{"compound": "Nb3Ru5B2(100)", "space_group": "P4/mbm", "method": "DFT (r2SCAN)", "surface energy [J/m²]": 2.99}
{"compound": "cubic Laves phase LuCo2(111)", "space_group": "Fd-3m", "method": "DFT (r2SCAN)", "surface energy [J/m²]": 1.75}
{"compound": "Bi2OCl2F2", "space_group": "C2/m", "system": "(10-1) surface", "method": "r2SCAN+rVV10", "remark": "perhaps lowered by a distortion", "surface energy [J/m²]": 0.24}
{"compound": "HfCu2Si2(103)", "space_group": "I4/mmm", "method": "DFT (r2SCAN)", "surface energy [J/m²]": 1.27}
{"compound": "YRu2B2C(114)", "space_group": "I4/mmm", "method": "DFT (r2SCAN)", "surface energy [J/m²]": 1.85}
{"compound": "ScOs(100)", "space_group": "Pm-3m", "method": "DFT (r2SCAN)", "surface energy [J/m²]": 2.23}
{"compound": "Zr2Cd(001)", "space_group": "I4/mmm", "method": "DFT (r2SCAN)", "surface energy [J/m²]": 1.37}
{"compound": "YCo(210)", "space_group": "Pm-3m", "method": "DFT (r2SCAN)", "surface energy [J/m²]": 1.58}
{"compound": "Cu3Al", "space_group": "I4/mmm", "system": "(100) surface", "method": "DFT (r2SCAN)", "surface energy [J/m²]": 1.76}
{"compound": "YAu2Ga2(112)", "space_group": "I4/mmm", "method": "DFT (r2SCAN)", "surface energy [J/m²]": 1.05}
{"compound": "B1 ThSb(100)", "method": "r2SCAN+rVV10", "surface energy [J/m²]": 0.83}
{"compound": "ScMgIn(11-20)", "space_group": "P3m1", "method": "DFT (r2SCAN)", "surface energy [J/m²]": 0.98}
{"compound": "TaIr3B(100)", "space_group": "Pm-3m", "method": "DFT (r2SCAN)", "surface energy [J/m²]": 0.53}
{"compound": "ScRh3C(100)", "space_group": "Pm-3m", "method": "DFT (r2SCAN)", "surface energy [J/m²]": 1.89}
{"compound": "HfCo2Si2(112)", "space_group": "I4/mmm", "system": "spin-paired calculation", "method": "DFT (r2SCAN)", "surface energy [J/m²]": 2.41}
{"compound": "Ta6Nb4W2Au3", "space_group": "Cmmm", "system": "(001) surface", "method": "DFT (r2SCAN)", "surface energy [J/m²]": 2.55}
{"compound": "VWMo(113)", "space_group": "Fmm2", "method": "DFT (r2SCAN)", "surface energy [J/m²]": 3.17}
{"compound": "cubic Laves phase LaOs2(111)", "system": "differently terminated", "method": "DFT (r2SCAN)", "surface energy [J/m²]": 1.54}
{"compound": "Zr2RuCd(100)", "space_group": "Fm-3m", "method": "DFT (r2SCAN)", "surface energy [J/m²]": 0.98}
{"compound": "δ-Pd2Al3(01-11)", "space_group": "P-3m1", "method": "DFT (r2SCAN)", "surface energy [J/m²]": 1.37}
{"compound": "ScCuSn", "space_group": "P63mc", "system": "(10-13) surface", "method": "DFT (r2SCAN)", "surface energy [J/m²]": 1.45}
{"compound": "bcc Mo(321)", "observed": "Mo (bcc, Im-3m): mean surface energy = 2.2 J/m²", "method": "DFT (r2SCAN)", "surface energy [J/m²]": 3.24}
{"compound": "Ca2TiO4(100)", "space_group": "Fd-3m", "method": "DFT (r2SCAN)", "surface energy [J/m²]": 0.93}
{"compound": "ScNbC2(001)", "space_group": "P4/mmm", "method": "DFT (r2SCAN)", "surface energy [J/m²]": 1.53}